[Boltzmann equation in PET-MAD, on a structure that the potential relaxed and DFT didn't] Nb2RuRhGeAs (R3m), temperature: 300, grain: 20: average lattice thermal conductivity at room temperature for a grain size of 20 nm (BTE, machine-learning potential) = 7.53 W m-1 K-1
[Boltzmann equation in PET-OMat, on a structure that the potential relaxed and DFT didn't] Mg2NiO3 (Immm), temperature: 300, grain: 20: average lattice thermal conductivity at room temperature for a grain size of 20 nm (BTE, machine-learning potential) = 8.06 W m-1 K-1
[Boltzmann equation in PET-MAD, on a structure that the potential relaxed and DFT didn't] Y2O2Te (yttrium oxytelluride) (I4/mmm), temperature: 300, grain: 20: average lattice thermal conductivity at room temperature for a grain size of 20 nm (BTE, machine-learning potential) = 5.20 W m-1 K-1
[Boltzmann equation in PET-MAD, on a structure that the potential relaxed and DFT didn't] ordered Ga0.25Al0.75N (R3m), temperature: 300, grain: 20: average lattice thermal conductivity at room temperature for a grain size of 20 nm (BTE, machine-learning potential) = 21.22 W m-1 K-1
[Boltzmann equation in PET-MAD, on a structure that the potential relaxed and DFT didn't] Be2GeS4 (I-42m), temperature: 300, grain: 20: average lattice thermal conductivity at room temperature for a grain size of 20 nm (BTE, machine-learning potential) = 5.19 W m-1 K-1
[Boltzmann equation in PET-MAD, on a structure that the potential relaxed and DFT didn't] rhombohedral LaAlO3 (R-3c), temperature: 300, grain: 20: average lattice thermal conductivity at room temperature for a grain size of 20 nm (BTE, machine-learning potential) = 7.59 W m-1 K-1
[Boltzmann equation in PET-MAD, on a structure that the potential relaxed and DFT didn't] BeAlSiO3N (P21/m), temperature: 300, grain: 20: average lattice thermal conductivity at room temperature for a grain size of 20 nm (BTE, machine-learning potential) = 17.22 W m-1 K-1
[Boltzmann equation in PET-MAD, on a structure that the potential relaxed and DFT didn't] P2O5 (phosphorus pentoxide) (Fdd2), temperature: 300, grain: 20: average lattice thermal conductivity at room temperature for a grain size of 20 nm (BTE, machine-learning potential) = 2.11 W m-1 K-1
[Boltzmann equation in PET-MAD, on a structure that the potential relaxed and DFT didn't] ZnAlAsSe (R3m), temperature: 300, grain: 20: average lattice thermal conductivity at room temperature for a grain size of 20 nm (BTE, machine-learning potential) = 3.92 W m-1 K-1